We ran r2SCAN on an additional aluminum atom in the amorphous Ta₅₀Si₂₀N₃₀ matrix (relaxation started from the biggest holes in the network, averaged over sites) (remark: not checked against measurements; a learned potential made the glass) and found that its solution energy with bulk aluminum as the reference state is 0.56 eV.
When a random O atom in InGaZnO₄ in the amorphous phase (free of defects) is calculated with LAK with a full core hole on r²SCAN geometries (remark: such values missed their lab check; a learned potential made the glass), the E_centroid (O K-edge XAS, 528–548 eV, 1 eV broadening, calibrated to expt. ZnO peak, avg. of the 11 sites bonded to 1 In + 1 Ga + 1 Zn) is 538.50 eV and the E_centroid (O K-edge XAS, 528–548 eV, 1 eV broadening, calibrated to expt. ZnO peak, avg. of the 7 sites bonded to 1 In + 1 Ga + 2 Zn) is 538.55 eV.
When AlMe2(OiPr) adsorbed on hydroxylated monoclinic HfO2(-111), with 2.3 terminal OH, 2.3 bridging OH and 2.3 H2O per nm² (coverage 0.76 per nm², intact) is calculated with ωB97M-V//r²SCAN+rVV10 (remark: not checked against measurements; counts from the monomer, though the vapour can be largely dimers), the adsorption energy, defined as E(adsorbate/surface) − E(surface) − E(free adsorbate) is -2.39 eV.
When a C atom (in C4H15HfN2O3Si; bonded to 3 H and N; C-N 1.45 Å) of the adsorbed product of the step Hf-O-H* + SiH(NMe2)3 → Hf-O-SiH(NMe2)2* + HNMe2 (earlier: HfCl4 binds at O-H and loses Cl as HCl, then H2O replaces the grafted group's Cl with OH, releasing HCl (three times)) on hydroxylated α-cristobalite SiO₂(101) (single silanols, 4.9 OH/nm²) (areal coverage of 0.61 per square nanometer) is calculated with r²SCAN ΔSCF on r²SCAN+rVV10 geometries (remark: not checked against measurements; the product may have lower forms), the shift in carbon 1s binding energy from that of carbon bonded to 3 H and N in tris(dimethylamino)silane vapour is -0.10 eV, the initial-state contribution to ΔE_B(C 1s), referenced to the C site with one N and 3 H neighbors in HSi[N(CH3)2]3(g) is 0.63 eV and the final-state (screening) part of the C 1s shift (relative to C bonded to 3 H and N in gaseous SiH(NMe2)3) is -0.73 eV.
We ran r2SCAN on a Ga atom (bonded to 6 O; 3.69 Å from the defect) at interstitial H (charge +1; as a hydroxyl; nearest metals Ga at 2.3 Å, Zn at 2.5 Å, Ga at 2.5 Å, Ga at 2.5 Å and Zn at 2.8 Å) in amorphous 1:4:1 indium-gallium-zinc oxide (remark: not checked against measurements; a learned potential made the glass; without the cell's charged background, about 0.2 eV higher per unit of positive charge; with the core hole its sign may differ) and found that its initial-state Ga 1s core-level binding energy shift relative to the Ga average in the defect-free film is -0.52 eV and its ΔE_B(Ga 1s, initial state) with respect to the same site in the defect-free cell is 0.06 eV.
We ran PBEsol ΔSCF on r²SCAN+rVV10 geometries on a C atom (bonded to 3 H and C) of gaseous trimethyl(methylcyclopentadienyl)platinum (Pt(MeCp)Me3) (free molecule) (remark: its lab check passed, but lacked some of these elements) and found that its C 1s CEBE (vs. vacuum, calibrated to one measured line) is 290.80 eV and its E_B(C 1s) − E_B(C 1s of C bonded to 4 H in gas-phase CH₄) is -0.04 eV.
We ran rev-vdW-DF2 on InCl₃ on O-precovered Ru(0001) (quarter monolayer, hcp hollows, 2×2 periodicity) (coverage 0.99 per nm², reacted: split into In (on Ru) and 3 × Cl (on Ru), 3 In-Cl bonds opened) (remark: not checked against measurements; counts from the monomer, though the vapour can be largely dimers; other products may be lower) and found that its reactive chemisorption energy, gas-phase reference (negative = exothermic) is -3.31 eV.
We ran RPBE//r²SCAN+rVV10 on the reaction SiMe2(tBu)(NMe2) → SiMe2(tBu)* + NMe2* (SiMe2(tBu)(NMe2) = (tert-butyl)(dimethylamino)dimethylsilane) on bare Cu(111) (0.88 nm² cell) (remark: not checked against measurements) and found that its reaction energy from the separated reactants to the adsorbed products is 2.12 eV.
We ran transition-state theory on rev-vdW-DF2//r²SCAN+rVV10 on the reaction [C4H10O3P]* + Mo(cht)(CO)3 → [C4H10O3P]Mo(cht)(CO)2* + CO (Mo(cht)(CO)3 = tricarbonyl(cycloheptatriene)molybdenum) at a full inhibitor layer of butylphosphonic acid (bound by BuPO3H2 → PC4H10O3* + ½ H2; 5.9 per nm²), less one molecule per cell, on clean Mo(110) surface (A = 1.54 nm², P = 10 Pa) (remark: not checked against measurements; a structure isn't fully relaxed; from a constrained structure, not a true saddle; the final products' energy is unknown; the reference layer relaxed to a lower form; with estimated vibrations) and found that its log₁₀ of the net reaction rate per surface site (s⁻¹) at 150 °C, side reactions ignored is -57.9, its log₁₀ of the net reaction rate per surface site (s⁻¹) at 250 °C, side reactions ignored is -47.7 and its log₁₀ of the net reaction rate per surface site (s⁻¹) at 350 °C, side reactions ignored is -40.7.
We ran optB88-vdW//r²SCAN+rVV10 on the reaction Ta(NtBu)(NMe2)3 → TaC10H27N4* (in which the surface's N-Si bond parts; Ta(NtBu)(NMe2)3 = (tert-butylimido)tris(dimethylamido)tantalum) on NH₂/NH-terminated amorphous Si₃N₄ (4.3 NH₂/nm², 4.3 NH/nm²) (lateral cell area: 1.16 nm²) (remark: not checked against measurements; its edge-sharing tetrahedra may be unusually reactive; one patch of a glass that a learned potential made; other bonds change too; the slab has a lower form) and found that its reaction energy from the separated reactants to the adsorbed products is -1.77 eV.
When W on Si's site in TaSi2 (space group P6222) is calculated with PBEsol on r²SCAN geometries (remark: not checked against measurements), the heat of solution of tungsten (references: bulk W and bulk Si) is 2.72 eV.
We ran RPBE-D3//r²SCAN+rVV10 on HfCp2Cl2 adsorbed on Si(100)-(2×1), with one OH and one H on each dimer, and every OH on the same side of the row (molecular adsorption, coverage 0.85 nm⁻²) (remark: not checked against measurements) and found that its adsorption energy, defined as E(adsorbate/surface) − E(surface) − E(free adsorbate) is -0.76 eV.
When the Li–Cs pair (neutral atoms, isolated) (lowest state found, E(AB) − E(A) − E(B)) is calculated with scalar-relativistic ωB97M-V (remark: not checked against measurements), the potential energy of interaction with the atoms 0.1 Å apart is 10932.6 eV, the potential energy of interaction with the atoms 0.125 Å apart is 7569.0 eV, the potential energy of interaction with the atoms 0.15 Å apart is 5541.8 eV, the potential energy of interaction with the atoms 0.2 Å apart is 3283.2 eV, the potential energy of interaction with the atoms 0.25 Å apart is 2079.3 eV and the potential energy of interaction with the atoms 0.3 Å apart is 1381.9 eV.
When the gas-phase reaction MoH2Cp2 + Si(NH2)3 → MoHCp2 + SiH(NH2)3 (second reactant: a molecular model of a K centre, which is a threefold Si with an unpaired electron; surface modeled: silicon nitride) is calculated with transition-state theory with Eckart tunneling on ωB97M-V//ωB97X-D3(BJ) (remark: not checked against measurements; overstated, as the saddle lies below the reactants), the log10 of the bimolecular rate constant in cm³/(molecule·s) at 100 °C (high-pressure limit) is -9.5, the log10 of the bimolecular rate constant in cm³/(molecule·s) at 200 °C (high-pressure limit) is -9.6, the log10 of the bimolecular rate constant in cm³/(molecule·s) at 300 °C (high-pressure limit) is -10.0 and the log10 of the bimolecular rate constant in cm³/(molecule·s) at 400 °C (high-pressure limit) is -10.7.